compound, space group, case, theory, strain energy per atom [meV atom⁻¹], avg. in-plane stress (+ = tension) [GPa]
NiCoHfSi2, "I-4m2, No. 119", -2.4% (001) biaxial strain, PET-MAD-S 1.6 (machine-learned potential), 13.35, -7.060